{"compound": "amorphous ternary oxide containing indium and gallium in a mole ratio of 1 to 5", "system": "O atom (bonded to 4 Ga; to 3 Ga without the defect; 3.11 Å from the defect) at an O vacancy holding one H (charge -1; as H on metal; the missing O was bonded to 3 Ga; nearest metals Ga at 2.1 Å, Ga at 2.2 Å, Ga at 2.3 Å, Ga at 3.1 Å and Ga at 3.7 Å)", "method": "DFT-r2SCAN", "remark": "not checked against measurements; a learned potential made the glass; metals trap two of the electrons, and in HSE06 such forms are almost never as stable as charge +1; includes a lasting rearrangement of the glass; without the cell's charged background, about 0.2 eV higher per unit of positive charge; with the core hole its sign may differ", "initial-state O 1s binding-energy shift (relative to its element's mean in the defect-free film) [eV]": -0.33, "initial-state O 1s binding-energy shift (relative to the same atom without the defect) [eV]": -0.04}